DFT results

| formula | space group | theory | shear modulus [GPa] | Young's modulus [GPa] |
|---|---|---|---|---|
| DyPd7Au4 | P-1 | r2SCAN meta-GGA | 45 | 124 |
| Ca2AgGa | Amm2 | r2SCAN meta-GGA | 14 | 38 |
| Cd2AuInSe2S2 | Cm | r²SCAN+rVV10 | 11 | 30 |
| Ti4Zn3Al | Pmmm | r2SCAN meta-GGA | 68 | 170 |